Calculated properties

O substituting for P (OP) (site 3 of 3) in monoclinic In₂NP [Cm] (1 in 9) was studied in MACE-MPA-0 (machine-learned potential), where its ΔE_sub equals -2.14 eV.
A (110)-oriented surface of orthorhombic ordered Sr₀.₅Ca₁.₅Ge [Pmc2₁] (4.3 Å film) was studied in r²SCAN, where its E_surf equals 0.76 J m⁻².
Within PBEsol, the (001) surface of RbReO4 [I41/a] (16.2 Å film) is found to have an E_surf of 0.14 J m⁻².
Within mBJ, orthorhombic tritin tetroxide (Sn₃O₄) [Pbam] is found to have a computed electronic band gap of 1.47 eV. Experimentally, Sn3O4 (phase not stated) has an optical gap of 2.73 eV (microwave-hydrothermal flower-like microspheres).